Calculated properties

Calculations on a sheet of In6Te2SSe3 with revTPSS (remark: doubtful) yield a VBM depth below vacuum of 5.75 eV.
With hybrid DFT (HSE06), we obtain for an ordered Hf0.5Zr0.5Se2(1 0 0) slab (No. 119) (film thickness 5.3 Å) a VBM depth below vacuum of 6.37 eV.